First-principles data

bare Ru(0001), surface Ru atom (bonded to 9 Ru, and to F and Mo of the adsorbate; level with the adsorbate-free surface's top heavy atom) beside intact adsorbed MoF6, coverage 0.99 per nm² by PBEsol ΔSCF on r²SCAN+rVV10 geometries (remark: its lab check passed, but had no case like this; at best metastable, as a reacted form is lower) → EB(Ru 3d5/2) (EF = 0, calibrated to one experimental line) 279.96 eV, Ru 3d5/2 CLS relative to the substrate component -0.04 eV